First-principles data

| Formula | Space group | Method | Shear modulus [GPa] | Young's modulus [GPa] |
|---|---|---|---|---|
| Hf3Si | #86 | r2SCAN meta-GGA | 73 | 186 |
| Ga2NSc6 | #225 | r2SCAN meta-GGA | 48 | 120 |
| InLuO3 | #73 | r2SCAN meta-GGA | 64 | 170 |
| Ge2Li2SrZn2 | #166 | r2SCAN meta-GGA | 41 | 94 |
| N6TiY8 | #148 | r2SCAN meta-GGA | 50 | 127 |
| Bi2O2Se3Sr2 | #12 | r2SCAN+rVV10 | 25 | 63 |
| GaPd2Sm | #62 | r2SCAN meta-GGA | 35 | 96 |
| NiAs-type MgTe | #194 | r2SCAN+rVV10 | 25 | 66 |
| AlFO4Sr3 | #140 | r2SCAN+rVV10 | 64 | 160 |
| Bi3Ca3Gd2 | #193 | r2SCAN meta-GGA | 24 | 61 |
| BaBi2O5 | #63 | r2SCAN meta-GGA | 26 | 73 |
| NaTaB4 | P6/mmm | r2SCAN meta-GGA | 127 | 298 |
| Zr4NiCu | I422 | r2SCAN meta-GGA | 16 | 47 |
| AsTe2Ti2 | #166 | r2SCAN meta-GGA | 20 | 51 |
| LaNi2AsN | Cmcm | r2SCAN meta-GGA | 78 | 200 |
| O4SiV | #141 | r2SCAN meta-GGA | 118 | 301 |
| Al3Fe11La6 | #108 | r2SCAN meta-GGA | 25 | 66 |
| Sb16Te3 | R-3m | r2SCAN+rVV10 | 25 | 63 |
| Cd(C6H6PO2)Cl·H2O | #15 | r2SCAN+rVV10 | 10 | 25 |
| La2OSc2 | #164 | r2SCAN meta-GGA | 19 | 49 |
| rhombohedral F3Fe | - | r2SCAN+rVV10 | 40 | 85 |
| Y3In5O12 | Ia-3d | r2SCAN meta-GGA | 57 | 152 |
| HfPtGe | Pnma | DFT (PBEsol) | 89 | 232 |
| Ni4Pd5 | #71 | r2SCAN+rVV10 | 71 | 189 |